Calculations on Ag3IrRh8Zn12 (#123) with r2SCAN meta-GGA yield an average volume per atom of 13.8 Å^3/atom.
With r2SCAN+rVV10, we obtain for Mg7S11Zr2 (#12) an average volume per atom of 19.3 Å^3/atom.